Calculated properties

According to GGA-PBEsol, the band of the wag of GeH2 bonded to two Ge (mixed with the twist of GeH2 bonded to two Ge; 2 modes per cell) at the reacting site before the step H* + H* → H2(g) (with both atoms from the first of two neighbouring top atoms that aren't dimerised (GeH-H and GeH-H); each site atom also has an outer H) on H-covered Ge(001)-2×1 (2.6 nm² cell) (remark: not checked against measurements; rough, from few k-points) has an in-plane infrared intensity Ix + Iy per cell of 1800 km/mol.
At the GGA-PBEsol level, a random distribution of silicon vacancies in V3Si in #223 (6.2 per 100 lattice sites, or 25% of the Si sites) (remark: many defects may have changed form on relaxing) shows a shortest Si–Si distance of 3.79 Å, a minimum interatomic distance r_min for Si-V pairs of 2.39 Å and a shortest V–V distance of 2.05 Å.
At the HSE06 on r2SCAN+rVV10 geometries level, a vacuum-separated HfO2 (010) slab containing 6 cation planes and constructed from the non-centrosymmetric orthorhombic structure (space group Pca2_1) (polar axis c, with 2 × (O added as a peroxide) on each face per 26 Å² cell) (remark: not checked against measurements) shows an E_surf (mean of both faces, relative to the crystal and free O2 at 0 K) of 2.3 J/m², a relative energy (references: bulk monoclinic P21/c and free O2, 0 K) of 695.3 meV per cation, an energy of the uncleaved crystal above the bulk monoclinic phase (space group P21/c) of 72.4 meV per cation, an adsorption energy per O atom as peroxide, relative to the bare film and O2 (negative if favorable) of 0.285 eV, a magnitude of the vacuum-level step across the film of 1.44 eV and a ΔIP vs. bare film (bulk VBM reference, mean of both surfaces) of 1.15 eV.
According to r2SCAN ΔSCF, an In atom (neighbours O at 2.06, 2.08, 2.13, 2.20 and 2.28 Å; nearest metal Zn at 3.10 Å; 2.53 Å from the defect) at interstitial H (charge +1; as a hydroxyl; nearest metals In at 2.5 Å, Zn at 2.7 Å, In at 2.8 Å, Ga at 2.9 Å and In at 3.1 Å) in amorphous 2:1:2 indium-gallium-zinc oxide (remark: not checked against measurements; a learned potential made the glass; without the cell's charged background, about 0.2 eV higher per unit of positive charge) has an In 3d BE shift vs. mean In BE of the defect-free film of 0.37 eV.
At the r2SCAN+rVV10//rev-vdW-DF2 level, CH2CC(O)CCHCHC(a) → CHCC(O)CCHCHC(a) + H(a) on the Ir(111) facet (remark: the same calculation in rev-vdW-DF2 missed its lab check) shows an activation energy from the adsorbed reactant of 0.36 eV.
According to CCSD(T)//ωB97X-D3(BJ), the gas-phase dissociative electron attachment e⁻ + (CF3)2C=CH2 → CF3CCH2⁻ + CF3 (parent molecule: hexafluoroisobutene) (remark: not checked against measurements) has a thermodynamic threshold energy at 0 K of 2.66 eV.
According to r²SCAN, the SISF on (111) in Al3Sc in #221 (with a shift of 1/3[-1-12], under 2% tensile biaxial strain in the plane) (remark: rough) has an expansion normal to the fault plane of -0.13 Å.
At the B2GP-PLYP-D3(BJ)//ωB97X-D3(BJ) level, the gas-phase dissociative ionization e⁻ + AlMe3(AsH3) → AlMe2(AsH3)⁺ + CH3 + 2 e⁻ (remark: not checked against measurements) shows a thermodynamic threshold energy at 0 K of 8.72 eV.
At the r2SCAN + T-matrix and Boltzmann transport level, interstitial H in zinc-blende AlP in F-43m (charge +1, no free-carrier scattering, 1e20 defects/cm³) (remark: this method missed its lab check on dopants that give free carriers; the defect's scattering is probably a little low; rough, as an atom is too loosely held to be harmonic) shows an avg. phonon-defect relaxation rate 1/τ_def (f = 1 THz) of 13 ns⁻¹, an avg. phonon-defect relaxation rate 1/τ_def (f = 1.5 THz) of 590 ns⁻¹, an avg. phonon-defect relaxation rate 1/τ_def (f = 2 THz) of 160 ns⁻¹, an avg. phonon-defect relaxation rate 1/τ_def (f = 3 THz) of 47 ns⁻¹, an avg. phonon-defect relaxation rate 1/τ_def (f = 4 THz) of 73 ns⁻¹ and an avg. phonon-defect relaxation rate 1/τ_def (f = 6 THz) of 65 ns⁻¹.
According to HSE06 ΔSCF on r2SCAN+rVV10 geometries, a surface Al atom (bonded to 3 O, and to F of the adsorbate; 0.3 Å above the adsorbate-free surface's top heavy atom) beside intact adsorbed WF6 on bare alpha-Al2O3 (0001) (coverage 0.73 per nm²) (remark: its lab check passed, but had no case like this; partly dissociated, with a bond stretched by over 18%; its calibration, in a metal, may not carry over; at best metastable, as a reacted form is lower; a bond of the surface opens) has a binding energy Eb of the aluminum 2p3/2 level with respect to the vacuum level of the surface without adsorbates (calibrated to one measured line) of 78.79 eV.
According to rev-vdW-DF2, an ordered monolayer of the silanetriol C6H8O3Si (O-H* + R-Si(OH)3 → O-Si(OH)2R* + H2O, R = phenyl) on α-quartz SiO2(0001) with 9.7 geminal silanols per nm² (3.25 molecules per nm², 2 per cell) (remark: the silanes aren't cross-linked) has an average number of bonds to the surface of 1 per molecule and a mean bond length between adsorbate Si and surface O of 1.65 Å.
At the HSE06 on r2SCAN+rVV10 geometries level, tetragonal P42/nmc ZrO2 with Ce substituting 6.25% of the cations (clamped to the polar phase's (111) plane at 0% biaxial strain, in its own lowest orientation, one quasi-random Zr30Ce2O64 cell) (remark: not checked against measurements) shows a highest occupied level relative to that of the polar Pca2_1 film, aligned at the anions of -0.21 eV and a ΔEC relative to the polar Pca21 film (aligned at the anions) of 0.10 eV.